Calculated properties

reaction Ni(Me-amd)2(g) + 8 O3(g) → Ni(s) + 4 CO2(g) + 4 HCN(g) + 7 H2(g) + 8 O2(g), Me-amd: N,N'-dimethylacetamidinate / ωB97M(2) with measured sublimation enthalpies (remark: the same calculation in ωB97M-V missed its lab check) / 298 K reaction enthalpy -26.02 eV
reaction Ru(CH2CHCH2)2(cod)(g) + 3 HCHO(g) → Ru(s) + 7 C2H2(g) + 3 CO(g) + 7 H2(g), cod: 1,5-cyclooctadiene / CCSD(T) with measured sublimation enthalpies / 298 K reaction enthalpy 14.52 eV
reaction Co(Me-amd)2(g) + 3/2 chd(g) → Co(s) + 13/2 C2H4(g) + 4 HCN(g), Me-amd: N,N'-dimethylacetamidinate, chd: 1,3-cyclohexadiene / ωB97M(2) with measured sublimation enthalpies (remark: the same calculation in ωB97M-V missed its lab check) / 298 K reaction enthalpy 6.15 eV
reaction Rh(acac)3(g) + 3/2 chd(g) → Rh(s) + 3 Hacac(g) + 3/2 C6H6(g), Hacac: acetylacetone (enol), acac: acetylacetonate, chd: 1,3-cyclohexadiene / ωB97M(2) with measured sublimation enthalpies (remark: the same calculation in ωB97M-V missed its lab check) / 298 K reaction enthalpy -1.02 eV
the reaction Mo((CH3)3CN)2(N(CH3)2)2(g) → Mo(s) + 4/3 (CH3)3CNH2(g) + 2/3 CH3C(CH2)CH3(g) + 2 CH3NCH2(g) + 1/3 N2(g) / ωB97M(2) with measured sublimation enthalpies (remark: the same calculation in ωB97M-V missed its lab check) / 298 K reaction enthalpy 1.04 eV
reaction MoBr<sub>4</sub>(g) + 6 Si<sub>2</sub>Cl<sub>6</sub>(g) → MoSi<sub>2</sub>(s) + 4 SiBrCl<sub>3</sub>(g) + 6 SiCl<sub>4</sub>(g) / ωB97M(2) with measured sublimation enthalpies and rev-vdW-DF2's formation energy of the solid (remark: the same calculation in ωB97M-V missed its lab check) / 298 K reaction enthalpy -5.42 eV
formation of solid WSi<sub>2</sub> from WO<sub>2</sub>Cl<sub>2</sub>(g) and 5 SiH<sub>2</sub>I<sub>2</sub>(g) with release of SiCl<sub>2</sub>(g), 2 SiO(g) and 10 HI(g) / CCSD(T) with measured sublimation enthalpies and rev-vdW-DF2's formation energy of the solid / 298 K reaction enthalpy 7.82 eV
reaction 2 Ni(PF3)4(g) + 9/4 [AlH(CH3)2]2(g) → Ni2Al3(s) + 3/2 Al(CH3)3(g) + 8 PF3(g) + 9/2 CH4(g) / CCSD(T) with measured sublimation enthalpies and rev-vdW-DF2's formation energy of the solid / 298 K reaction enthalpy -0.60 eV
reaction of TiI4(g) with 3 Si2H6(g) to give TiSi2(s), SiI4(g), 3 H2(g) and 3 SiH4(g) / ωB97M(2) with measured sublimation enthalpies and rev-vdW-DF2's formation energy of the solid (remark: the same calculation in ωB97M-V missed its lab check) / 298 K reaction enthalpy -1.10 eV
reaction Ir(hfac)(CO)2(g) + 9/2 H2(g) + 3/2 O2(g) → Ir(s) + CF3CHO(g) + CO2(g) + 3 CO(g) + CH4(g) + H2O(g) + 3 HF(g), hfac: hexafluoroacetylacetonate / CCSD(T) with measured sublimation enthalpies / 298 K reaction enthalpy -7.72 eV
the reaction WOF4(g) + 3 HCOOH(g) → W(s) + 3 CO2(g) + H2O(g) + 4 HF(g) / CCSD(T) with measured sublimation enthalpies / 298 K reaction enthalpy 1.06 eV
the reaction 5 Ti(N(CH3)2)4(g) + 9 SiH2I2(g) → Ti5Si3(s) + 6 SiHI3(g) + 20 CH3NCH2(g) + 16 H2(g) / CCSD(T) with measured sublimation enthalpies and rev-vdW-DF2's formation energy of the solid / 298 K reaction enthalpy 22.77 eV